According to r2SCAN+rVV10, TcC3O3Cl [I-43m, no. 217] has a formation energy of -0.90 eV per atom.
At the r2SCAN shifted to the HSE06 gap level, SnP7 [P21/c, no. 14] shows a long-wavelength limit of the optical refractive index n_∞ of 3.50, an electronic contribution to the dielectric constant of 12.2, a real refractive index (589 nm) of 4.22, a long-wavelength birefringence of 0.207, a birefringence at 589 nm of 0.378 and a threshold energy for direct absorption of 1 per micrometer of 1.60 eV.
According to r2SCAN+rVV10, ThReI [R-3m, no. 166] has an unscreened plasma energy of the conduction electrons of 2.22 eV, a smallest eigenvalue of the unscreened plasma frequency tensor of 0.17 eV, an energy of the lowest-lying plasmon of 15.49 eV, a solar absorptance at zero transmittance of 62 %, a T_vis of a 10 nm film of 39 % and a bandwidth of hyperbolic dispersion of 0.08 eV.
According to r2SCAN+rVV10, BaPd2SnBi [P21/m, no. 11] has a Pd–Sn nearest-neighbor distance of 2.69 angstrom, a Pd–Bi nearest-neighbor distance of 2.83 angstrom and a Ba–Pd nearest-neighbor distance of 3.21 angstrom.